## Zn4Sn2SiGeO12 [R3], at 10 GPa
SevenNet-0 (machine-learned potential) results
volume per atom: 10.0 A^3/atom